Q: What does PET-OMat-S (machine-learned potential) give for ordered In₀.₇₅Ga₀.₂₅As₀.₂₅Sb₀.₇₅ (space group R3m, rhombohedral)?
A: The volume is 33.2 Å³ per atom.